Calculated properties

Compound; Functional; Largest clamped electro-optic coefficient [pm/V]; Clamped Pockels figure of merit n³r maximised over direction [pm/V]; Largest clamped electro-optic figure of merit n³r/ε with ε along the field [pm/V]
chalcopyrite CdP2Sn; at 0 K, r2SCAN+rVV10; 4.67; 160.6; 12.12